Calculated properties

solid Cr(C10H21O)3O (C10H21O has SMILES CC(C)(C)C(C)([O-])C(C)(C)C), molecular crystal, space group C2/c, 4 formula units per primitive cell | r2SCAN-D4//rev-vdW-DF2 (remark: the same calculation in rev-vdW-DF2 missed its lab check on differences between like compounds) | electronic energy change on sublimation (no vibrational terms): 137.6 kJ mol⁻¹ | estimated sublimation enthalpy ΔH_sub at 298 K (static ΔE_sub − 2RT): 132.6 kJ mol⁻¹ | van der Waals (D4) contribution to the static-lattice sublimation energy: 105.0 kJ mol⁻¹
amorphous mixed oxide of indium, gallium and zinc in the atomic proportions 2:1:3, Zn atom (bonded to 5 O; 2.85 Å from the defect) at an O vacancy holding two H (charge +2; as one H on metal and a hydroxyl; the missing O was bonded to 3 In and 1 Zn; nearest metals In at 2.1 Å, In at 2.1 Å, Zn at 2.5 Å, In at 2.6 Å and Zn at 3.2 Å) | DFT (r2SCAN) (remark: not checked against measurements; a learned potential made the glass; without the cell's charged background, about 0.2 eV higher per unit of positive charge; with the core hole its sign may differ) | initial-state zinc 1s core-electron binding energy minus its mean value in the film without defects: -0.16 eV | initial-state Zn 1s core-level shift (CLS) from the same atom's binding energy in the pristine structure: -0.01 eV
amorphous In-Zn oxide (In:Zn = 2:1), O atom (bonded to 4 Zn; 2.75 Å from the defect) at interstitial H (charge +1; as a hydroxyl; nearest metals Zn at 2.4 Å, Zn at 2.5 Å, Zn at 2.5 Å, In at 2.8 Å and Zn at 2.9 Å) | DFT (r2SCAN) (remark: not checked against measurements; a learned potential made the glass; without the cell's charged background, about 0.2 eV higher per unit of positive charge; with the core hole its sign may differ) | initial-state oxygen 1s core-electron binding energy minus its mean value in the film without defects: 0.62 eV | initial-state O 1s core-level shift (CLS) from the same atom's binding energy in the pristine structure: 0.19 eV
CH3N adsorbed on Al/Cu-terminated η2-CuAl(001) (axes b < c < a) | rev-vdW-DF2 | net charge of the adsorbed species by Bader analysis: -1.45 e | ΔΦ (after minus before adsorption) at one adsorbate per 1.23 nm²: 0.07 eV | maximum harmonic vibrational wavenumber of the adsorbate: 2950 cm-1
hydroxyl-covered anatase TiO2(001) with a terminal OH density of 4.7 × 10¹⁴ cm⁻², surface Ti atom (bonded to 6 O; 1.5 Å below the adsorbate-free surface's top heavy atom) beside intact adsorbed Hf(NMe2)4, θ = 0.78 nm⁻² | PBEsol ΔSCF on r2SCAN+rVV10 geometries (remark: its lab check passed, but had no case like this; the real surface's full reconstruction is left out; its calibration, in a metal, may not carry over; at best metastable, as a reacted form is lower; less sure, as electrons probably drifted into a level that the hole pulls down; less sure for a transition metal in a compound) | Ti 2p3/2 core-level binding energy (CLBE, from the surface's pre-adsorption vacuum level, aligned to one measured peak): 462.97 eV
clean RuO2(110), etch step ClF3(g) → ClF (near the surface, with no covalent bond to it) + 2 F (each on 1 Ru) (ClF3 breaking its Cl-F bond), cell area 1.18 nm² | RPBE//r2SCAN+rVV10 (remark: not checked against measurements; its electronic state is in doubt; r2SCAN+rVV10's magnetism here may be an artefact) | ΔE_rxn (separated reactants → product): -3.56 eV
non-crystalline In-Ga oxide of metal composition In:Ga = 1:2, Ga atom (bonded to 4 O; 3.64 Å from the defect) at an O vacancy holding one H (charge -1; as H on metal; the missing O was bonded to 2 In and 1 Ga; nearest metals Ga at 1.6 Å, In at 2.4 Å, In at 2.5 Å, Ga at 3.2 Å and Ga at 3.4 Å) | LAK on r2SCAN geometries (remark: such values missed their lab check; a learned potential made the glass; metals trap two of the electrons, and in HSE06 such forms are almost never as stable as charge +1; includes a lasting rearrangement of the glass; the sign means little, as η is near 1) | ⁷¹Ga NMR quadrupolar coupling parameter C_Q: 13.3 MHz
amorphous gallium zinc oxide (Ga:Zn = 2:1 in atomic ratio) with interstitial hydrogen | HSE06 + transition-state theory with r2SCAN prefactors (remark: a learned potential made the glass; the activation energy is too high, to judge by measurements) | std. dev. over samples of the defect's diffusion activation energy, q = +1, 100–400 °C: 0.15 eV
cubic InAs (space group F-43m), Ge substitutional on In (GeIn), q = +1 | PBEsol (partly with r2SCAN force constants) + T-matrix (remark: not checked against measurements; the defect's scattering is probably a little low; a charged defect's resonance can depend on the cell's size; the host's gap nearly or wholly closes in this functional) | frequency of the lowest phonon-scattering resonance, sharp or broad, determined from scattering phase shifts: 2.2 THz
cubic RuAl (space group Pm-3m), Nb randomly substituted for Al, 6% of Al sites, equivalent to 2.8 per 100 total lattice sites | r2SCAN on PBEsol geometries | electronic density of states at the Fermi energy, N(EF): 0.74 states/(eV atom)
vacuum-separated HfO2 (100) slab containing 6 cation planes and constructed from the non-centrosymmetric orthorhombic structure (space group Pca2_1), 1×2 surface cell, polar axis c, bare, 1 Y on the Hf sublattice and 1 interstitial H per 51 Å² cell, dopants in the outermost cation layer | r2SCAN+rVV10 (remark: not checked against measurements; the doped film is only metastable) | average bond-vector change from doping in cation layer 1, counting from the doped side: 0.19 Å | average bond-vector change from doping in cation layer 2, counting from the doped side: 0.08 Å | average bond-vector change from doping in cation layer 3, counting from the doped side: 0.02 Å | average bond-vector change from doping in cation layer 4, counting from the doped side: 0.00 Å | average bond-vector change from doping in cation layer 5, counting from the doped side: 0.01 Å | average bond-vector change from doping in cation layer 6, counting from the doped side: 0.00 Å
SiO2 on the polar faces of 4H-SiC (model 4), regular C-C bond with added 2 F (charge +1; spin moment 1 μB; 0.1 Å into the 4H-SiC from the interface at the Si face (0001) of 4H-SiC; nearest its centre are F at 1.3 Å, C at 1.4 Å and C at 1.7 Å) in a stack | PBEsol on HSE06 geometries (remark: atoms' shifts narrowly missed their lab check; one small model of the interface; the passivant doesn't stay bonded at the defect; a bond of the stack has broken; the named bond stays whole, and another breaks) | defect-induced initial-state C 1s core-level shift for one atom 1.4 Å from the defect center: 1.49 eV | defect-induced initial-state C 1s core-level shift for one atom 1.7 Å from the defect center: 1.09 eV | defect-induced initial-state C 1s core-level shift for one atom 2.1 Å from the defect center: 1.12 eV | defect-induced initial-state C 1s core-level shift for one atom 2.6 Å from the defect center: 0.81 eV | defect-induced chemical shift of the silicon 2p binding energy (initial state, one atom, lower-valued of 2 environments at 2.8 Å from the defect centre): 0.69 eV | defect-induced Si 2p core-level binding energy shift (initial-state approximation, single atom at 2.8 Å from the defect centre, higher-valued of 2 groups there): 0.84 eV